DFT results

* non-crystalline In-Ga oxide of metal composition In:Ga = 3:1, O atom (bonded to 3 In; 3.78 Å from the defect) at interstitial H (charge +1; as a hydroxyl; nearest metals In at 2.6 Å, In at 2.6 Å, Ga at 2.8 Å, In at 2.8 Å and In at 3.2 Å): DFT (r2SCAN) (remark: such values missed their lab check; a learned potential made the glass; includes a lasting rearrangement of the glass) C_Q(¹⁷O) -3.64 MHz, EFG asymmetry parameter η 0.83
* Sc/F co-substituted tetragonal ZrO2 of space group P42/nmc, with Sc on 3.12% of cation sites and F on 1.56% of anion sites, fully relaxed Zr31ScO63F supercell, one special quasi-random structure: DFT (r2SCAN) (remark: not checked against measurements) min(apc, bpc, cpc) 5.093 Å, middle pseudocubic lattice parameter 5.093 Å, largest pseudocubic lattice parameter 5.226 Å
* atomic H adsorbed on hydroxylated monoclinic HfO2(-111), with 2.3 terminal OH and 2.3 bridging OH per nm², coverage 0.76 per nm²: RPBE-D3//r2SCAN+rVV10 (remark: not checked against measurements; a bond of the surface opens) adsorption energy, negative when adsorption is favourable -0.66 eV, adsorption energy with respect to 1/2 H2(g) 1.63 eV
* gaseous Cu(OH): ωB97M-V//PBE0-D3(BJ) ground-spin-state multiplicity 1
* Si3N4(0001) (beta phase) with surface concentrations of 6.0 × 10¹⁴ F/cm² and 6.0 × 10¹⁴ NH/cm², etch step (*N)SiF3 + CHF3(g) → *N(CHF2) + SiF4(g) (CHF3 breaking the last Si-N back bond; once the site has reacted with 2 HF), A = 1.50 nm² per surface cell: RPBE//r2SCAN+rVV10 (remark: not checked against measurements; a better way to the gas may need less) E_des(product) -0.20 eV
* hexagonal BN, substitutional Pd on the B site (Pd_{B}): r2SCAN+rVV10 with HSE06 band edges E_ZPL (hole capture, initial charge -1) 3.01 eV, reorganisation energy λ for hole capture by a centre of charge -1 0.46 eV, ⟨ħω⟩ (h⁺ capture, initial q = -1) 100 meV, Huang–Rhys factor S (lower bound, hole capture, q = -1) 4.6, classical energy barrier for hole capture by multiphonon emission at charge -1 3.53 eV, spectral width of the emission at room temperature (h⁺ capture, initial q = -1) 0.52 eV
* corundum (Al2O3), substitutional Rh on the Al site (Rh_{Al}), net magnetization 2 μB (q = -2), 1 μB (q = -3): DFT (r2SCAN) (remark: one charge is never the lowest (negative U); from an extrapolated curve; such values missed their lab check) lattice relaxation energy in charge state -3, starting from the relaxed structure of charge state -2 2.18 eV
* 3C-SiC (F-43m) with B on 3.12% of the Si sites (1.5×10²¹ cm⁻³), periodic array of neutral dopants, at the undoped r2SCAN lattice, no spin-orbit coupling: DFT (r2SCAN) (remark: the same calculation in HSE06 missed its lab check) computed ΔEg on doping (host-like band edges) -0.017 eV
* P-doped Janus 2H-MoSSe monolayer, P on the S sublattice, free-standing: dielectric-dependent range-separated hybrid r2SCAN (remark: a charge is only barely stable; such values missed their lab check) ε(0/+1) − Ev 0.07 eV, donor ionization energy (0/+1) 2.52 eV, ε(+1/0) vs. vacuum -6.26 eV
* InGaZnO4 (amorphous, quench rate = 3 K/ps), Ga atom (bonded to 5 O; 3.89 Å from the defect) at an O vacancy (charge +2; the missing O was bonded to 1 In, 1 Ga and 2 Zn; nearest metals Ga at 1.9 Å, In at 2.1 Å, Zn at 2.5 Å, Zn at 2.5 Å and In at 3.7 Å): DFT (r2SCAN) (remark: not checked against measurements; a learned potential made the glass; without the cell's charged background, about 0.2 eV higher per unit of positive charge; with the core hole its sign may differ) initial-state Ga 1s core-level binding energy shift relative to the Ga average in the defect-free film 0.34 eV, Ga 1s binding energy shift in the initial-state approximation, relative to the same atom without the defect 0.47 eV
* bcc Mo(110) roughened by a half-monolayer strip of its own atoms between two straight steps, steps spaced roughly 12.9 Å apart, supercell area A = 70 Å²: LAK + Boltzmann transport (remark: the same calculation in r2SCAN missed its lab check) diffuse scattering fraction 1 - p (0 for specular scattering) 0.523, direction-averaged (ρ − ρ_bulk)·d per surface of a thick film 5.69 μΩ cm nm, surface-scattering resistivity × thickness per surface of a thick film, for transport along the steps in the [1-1-1] direction 3.65 μΩ cm nm, per-surface coefficient of the 1/thickness term in thick-film resistivity along [1-12], across the steps 7.70 μΩ cm nm
* wurtzite Zn0.67Mg0.33O:In with 8.33% cation-site substitution and 4.17% of cation sites vacant for charge compensation, single-domain, fully relaxed Zn26Mg16In4O48 supercell, one special quasi-random structure: hybrid DFT (HSE06) (remark: not checked against measurements) 33 component of the piezoelectric stress tensor e 2.29 C m⁻², 31 component of the piezoelectric stress tensor e -0.45 C m⁻², 15 component of the piezoelectric stress tensor e -0.33 C m⁻², effective thin-film piezoelectric coefficient e31,f -2.35 C m⁻²
* Y- and Ta-codoped o-Hf0.5Zr0.5O2 (Pca2₁), Y at 6.25% and Ta at 6.25% of the cation sublattice, fully relaxed Hf14Zr14Y2Ta2O64 supercell, one special quasi-random structure: hybrid DFT (HSE06) (remark: not checked against measurements) orientationally averaged ε∞ 4.55
* 4H-SiC, Mo interstitial (Mo_{i}), 4H, charge q = 0, n_def = 1 × 10²⁰ cm⁻³: r2SCAN + T-matrix and Boltzmann transport (remark: this method missed its lab check) phonon thermal conductivity normal to the c-axis at room temperature 149 W/mK, lattice contribution to the thermal conductivity in the c direction at room temperature 136 W/mK
* gaseous SiF(OH)3, name: fluorotrihydroxysilane: B2GP-PLYP-D3(BJ)//ωB97X-D3(BJ) (remark: not checked against measurements) first vertical ionization energy 12.39 eV, ionization energy (adiabatic) 11.46 eV
* alpha-quartz SiO2, substitutional C on the O site complexed with substitutional C on the O site (C_{O}–C_{O}), charge -1, spin 1/2, about C1 symmetry, nucleus: Si with 3 O at 1.63 to 1.66 Å and 1 C at 1.81 Å, 1.81 Å from the atom with the most spin: hybrid DFT (HSE06) (remark: the isotropic part lacks core polarization) ²⁹Si A-tensor principal component of least magnitude 5.83 MHz, intermediate-magnitude principal value of the ²⁹Si hyperfine tensor 19.3 MHz, largest-magnitude principal value of the ²⁹Si hyperfine tensor 20.1 MHz
* zinc blende GaN co-doped with 25% Ca and 25% Ti on the cation sites, fully relaxed Ga24Ca12Ti12N48 supercell, one special quasi-random structure: DFT (PBEsol) (remark: not checked against measurements) cell parameter a 4.694 Å
* Cu/Pt(111) (single adatom): DFT (PBEsol) (remark: the same calculation in r2SCAN+rVV10 missed its lab check on metal adatoms) E_ads (vs. isolated atom, negative = bound) -3.600 eV
* Re3N [P-6m2, No. 187], at the r2SCAN equilibrium geometry: LAK + Boltzmann transport with a constant mean free path (remark: the same calculation in r2SCAN missed its lab check) apparent charge-carrier density from the modulus of the mean Hall constant at 295 K 12.3 ×10²² cm⁻³, μH(295 K) per nm of mean free path 0.589 cm² V⁻¹ s⁻¹
* reaction Rh(CH2CHCHCH2)(Cp)* → Rh(CH2CHCCH2)(Cp)* + H* on Rh(211) precovered with 11.2 H per nm², lateral cell area: 1.78 nm²: r2SCAN+rVV10//rev-vdW-DF2 (remark: the same calculation in rev-vdW-DF2 missed its lab check on clean surfaces' barriers; the slab's lower magnetic state isn't used; it binds differently on the clean surface) ΔEa,app (covered − clean), with gas-phase reference states 0.45 eV
* Janus MoSSe monolayer (S-Mo-Se, Se facing up) on a single WSe2 layer in AbA CbC registry, atomic planes listed from the bottom, A/B/C for anions, layers strained to share one in-plane unit cell: DFT-LDA (remark: not checked against measurements) E − E(AbA BaB) 28.07 meV per unit cell, interlayer spacing d (between the facing atomic planes) 3.056 Å, electrostatic potential jump from the vacuum below to the vacuum above 537.9 mV, interlayer shear mode of rigid layers 13.8 cm^-1, layer-breathing phonon frequency with the layers treated as rigid 25.8 cm^-1
* tetragonal (P42/nmc) Hf0.5Zr0.5O2 with Sb on 18.8% of the cation sites and compensating vacancies on 4.69% of the O sites, stress-free, one quasi-random Hf13Zr13Sb6O61 cell: r2SCAN+rVV10 (remark: the tetragonal cell is distorted, and is tetragonal only on average) ECN of Sb 4.3, d_mean(Sb), bond length 2.122 Å, ECN of Hf 6.5, d_mean(Hf), bond length 2.128 Å, ECN of Zr 6.4, d_mean(Zr), bond length 2.144 Å
* splitting of surface-bound N2O into surface-bound NO and N on the ruthenium (0001) surface already carrying 1.9 ethylcyclopentadienyl ligands per square nanometer, lateral cell area: 1.59 nm²: optB88-vdW//rev-vdW-DF2 (remark: the same calculation in rev-vdW-DF2 missed its lab check on clean surfaces' barriers; the clean surface's value is doubtful; the clean surface's cell may differ in width) ΔEa,app (covered − clean), with gas-phase reference states -0.28 eV
* diffusion of the Sc self-interstitial in bulk L12 Al3Sc: DFT (PBEsol) (remark: not checked against measurements; the defect's lowest form includes an antisite, and might come apart; a path might leave an antisite behind) migration energy barrier 0.82 eV